Computed values

When AgNiF3 [R-3] is calculated with r2SCAN+U, the average on-site plus induced spin moment μs per Ni is 2 μB.
When Eu2FeH6 (europium iron hydride) [Fm-3m] is calculated with r2SCAN+U, the average on-site plus induced spin moment μs per Eu is 7 μB.
When YMnTeO6 [C2/c] is calculated with r2SCAN+U, the average on-site plus induced spin moment μs per Mn is 4 μB.
When BaSrInWO6 [C2/c] is calculated with r2SCAN+U, the average on-site plus induced spin moment μs per W is 1 μB.
When AlCrSbO6 [P4_2nm] is calculated with r2SCAN+U, the average on-site plus induced spin moment μs per Cr is 2 μB.
When MnVF6 (manganese vanadium fluoride) [P-1] is calculated with r2SCAN+U, the average on-site plus induced spin moment μs per Mn is 5 μB and the average on-site plus induced spin moment μs per V is 1 μB.
We ran r2SCAN meta-GGA on the Ti-Zn-Bi compound Ti4ZnBi2 [I4/mcm] and found that its average on-site plus induced spin moment μs per Ti is 1.23 μB.
We ran r2SCAN meta-GGA on AgSeO4 [C2/c] and found that its average on-site plus induced spin moment μs per Ag is 1 μB.
When LiTl3Mn2Cl8 (lithium thallium manganese chloride) [P-3m1] is calculated with r2SCAN+U+rVV10, the average on-site plus induced spin moment μs per Mn is 5 μB.
We ran r2SCAN+rVV10 on C18H34CoN4O14 [P-1] and found that its average on-site plus induced spin moment μs per Co is 3 μB.
We ran r2SCAN meta-GGA on Y3Co2Zn4 [C2/m] and found that its average on-site plus induced spin moment μs per Co is 1.06 μB.
When PdPt [I41/amd] is calculated with r2SCAN meta-GGA, the average on-site plus induced spin moment μs per Pd is 0.36 μB and the average on-site plus induced spin moment μs per Pt is 0.52 μB.
When VSbO2 [C2/m] is calculated with r2SCAN meta-GGA, the average on-site plus induced spin moment μs per V is 2.13 μB.
We ran r2SCAN+U+rVV10 on RbVBr3 (rubidium vanadium bromide) [P6_3/mmc] and found that its average on-site plus induced spin moment μs per V is 3 μB.
When K3Sc2CrSe6 (potassium scandium chromium selenide) [C2/m] is calculated with r2SCAN+rVV10, the average on-site plus induced spin moment μs per Cr is 3 μB.
When CuVO(SeO3)2 [P21/c] is calculated with r2SCAN+rVV10, the average on-site plus induced spin moment μs per Cu is 1 μB and the average on-site plus induced spin moment μs per V is 1 μB.